Simulation summary

compound & symmetry & system & method & electron affinity (EA) [eV] \\
\hline
I$_6$InY & C2, No. 5 & two-dimensional crystal, 3-layer stack & HISS & 4.5 \\